Computed values

## β-Ga2O3 (C2/m) containing Ta_Ga defects at 9.5×10²⁰ cm⁻³ (2.5% of all Ga sites), periodically repeated neutral dopants, site with 6 O neighbors and point symmetry m, r2SCAN lattice constants of the pristine host, no SOC
DFT-r2SCAN results
remark: not checked against measurements
band centre of the minority-spin Ta d states in the conduction band above the VBM: 5.15 eV
onset of the minority-spin Ta d-derived conduction-band states above the VBM: 4.93 eV
top of the minority-spin Ta d-derived conduction-band states, measured from the valence band maximum: 5.43 eV
electron filling of the minority-spin tantalum d level within the conduction band: 0.0 %
fraction on the tantalum atom of the minority-spin Ta d level in the conduction band: 64 %